First-principles data

* tantalum tetratelluride in #124, electrons as charge carriers: r2SCAN with spin–orbit coupling (remark: The undoped crystal's own electrons and holes change the coefficient by 10 μV/K or more up to 10²¹ per cm³ at 300 K, up to 10²¹ at 600 K and up to 10²¹ at 900 K, and the second set's often at heavier doping and lower temperature too. Those values hang on the overlap, and on giving electrons and holes the same relaxation time. r2SCAN can close a real gap. HSE06 gives these bands no gap) S (300 K, doping 1e+18 cm⁻³) -6 μV/K, S (300 K, doping 1e+19 cm⁻³) -6 μV/K, S (300 K, doping 1e+20 cm⁻³) -6 μV/K, S (300 K, doping 1e+21 cm⁻³) -5 μV/K
* TlI-type tin monosulfide, electrons as charge carriers: r2SCAN with spin–orbit coupling (remark: The undoped crystal's own electrons and holes change the coefficient by 10 μV/K or more up to 10¹⁸ per cm³ at 600 K and up to 10¹⁹ at 900 K, and the second set's often at heavier doping and lower temperature too. Those values, of which some even have their sign reversed, hang on the gap, and on giving electrons and holes the same relaxation time. r2SCAN usually makes a gap too narrow. HSE06 gives these bands a gap of 0.55 eV) S (300 K, doping 1e+18 cm⁻³) -365 μV/K, S (300 K, doping 1e+19 cm⁻³) -178 μV/K, S (300 K, doping 1e+20 cm⁻³) -51 μV/K
* niobium arsenide in #109, electrons as charge carriers: r2SCAN with spin–orbit coupling (remark: The undoped crystal's own electrons and holes change the coefficient by 10 μV/K or more up to 10²⁰ per cm³ at 300 K, up to 10²¹ at 600 K and up to 10²¹ at 900 K, and the second set's often at heavier doping and lower temperature too. Those values hang on the overlap, and on giving electrons and holes the same relaxation time. r2SCAN can close a real gap. HSE06 gives these bands no gap) S (300 K, doping 1e+18 cm⁻³) -16 μV/K, S (300 K, doping 1e+19 cm⁻³) -26 μV/K, S (300 K, doping 1e+20 cm⁻³) -86 μV/K, S (300 K, doping 1e+21 cm⁻³) -52 μV/K
* Ba2 Hf1 O6 Pd1 in #225, electrons as charge carriers: HSE06 with spin–orbit coupling S (300 K, doping 1e+18 cm⁻³) -657 μV/K, S (300 K, doping 1e+19 cm⁻³) -459 μV/K, S (300 K, doping 1e+20 cm⁻³) -264 μV/K, S (300 K, doping 1e+21 cm⁻³) -95 μV/K
* O5 P1 Sb1 in #15, electrons as charge carriers: HSE06 with spin–orbit coupling S (300 K, doping 1e+18 cm⁻³) -430 μV/K, S (300 K, doping 1e+19 cm⁻³) -237 μV/K, S (300 K, doping 1e+20 cm⁻³) -83 μV/K, S (300 K, doping 1e+21 cm⁻³) -21 μV/K
* Ag2 Mg1 Si1 Te4 in #121, electrons as charge carriers: HSE06 with spin–orbit coupling S (300 K, doping 1e+18 cm⁻³) -274 μV/K, S (300 K, doping 1e+19 cm⁻³) -132 μV/K, S (300 K, doping 1e+20 cm⁻³) -83 μV/K, S (300 K, doping 1e+21 cm⁻³) -34 μV/K
* Ba1 Cu2 O4 in #88, valence-band holes: r2SCAN with spin–orbit coupling (remark: The undoped crystal's own electrons and holes change the coefficient by 10 μV/K or more up to 10¹⁸ per cm³ at 600 K and up to 10²⁰ at 900 K, and the second set's often at heavier doping and lower temperature too. Those values hang on the gap, and on giving electrons and holes the same relaxation time. r2SCAN usually makes a gap too narrow. HSE06 gives these bands a gap of 2.22 eV; The holes are so heavy that they may hop rather than move in bands, which the calculation assumes) S (300 K, doping 1e+18 cm⁻³) 843 μV/K, S (300 K, doping 1e+19 cm⁻³) 645 μV/K, S (300 K, doping 1e+20 cm⁻³) 447 μV/K, S (300 K, doping 1e+21 cm⁻³) 251 μV/K
* BiCuW2O8 in P-1, holes: HSE06 with spin–orbit coupling S (300 K, doping 1e+18 cm⁻³) 697 μV/K, S (300 K, doping 1e+19 cm⁻³) 498 μV/K, S (300 K, doping 1e+20 cm⁻³) 301 μV/K, S (300 K, doping 1e+21 cm⁻³) 112 μV/K